First-principles data

Crystal, Symmetry, Case, Method, Remark, EA [eV]
MoSeTe, R3m, "sheet, 2 layers", PBE+D3(BJ), doubtful, 3.41